First-principles data

orthorhombic ZnBe2Pt2S5 (Imm2) by HSEsol => volume 16.7 Å³ per atom